First-principles data

[r2SCAN+rVV10] Ru(0001), with a quarter layer of O in hcp hollows (2×2), surface Ru atom (bonded to O and 9 Ru, and to 2 C of the adsorbate; 0.9 Å below the adsorbate-free surface's top heavy atom; one of 2 alike) beside the adsorbed product of the step Ru(EtCp)2 → Ru(EtCp)* + EtCp*, coverage 0.99 per nm² (remark: the product may have lower forms): bond length Ru-O = 2.07 Å, shortest bond length Ru-Ru = 2.68 Å, longest bond length Ru-Ru = 2.82 Å, shortest bond length Ru-C (to the adsorbate) = 2.22 Å, longest bond length Ru-C (to the adsorbate) = 2.23 Å